DFT (r2SCAN) gives KRhSb in P4/nmm an average volume per atom of 31.9 Å3/atom.
DFT (r2SCAN) predicts that VInSrO$_{5}$ in C2/c has an average volume per atom of 14.3 Å3/atom.
MS2 gives In$_{2}$Au$_{4}$Na in I4/mmm an average volume per atom of 19.9 Å3/atom.
DFT (r2SCAN) gives Ni$_{3}$Zr$_{2}$Si$_{4}$ in Cmce an average volume per atom of 13.5 Å3/atom.
rev-vdW-DF2 gives Cu$_{2}$TeI in R3m an average volume per atom of 26.4 Å3/atom.
HSE06+D3 gives Mo$_{5}$W$_{4}$Se$_{20}$S$_{10}$ in C2 an average volume per atom of 21.7 Å3/atom.
DFT (r2SCAN) gives Re3Ni2Ir in Pmma an average volume per atom of 13.2 Å3/atom.
r2SCAN+U predicts that Ba2NiIrO6 in P-6m2 has an average volume per atom of 14.1 Å3/atom.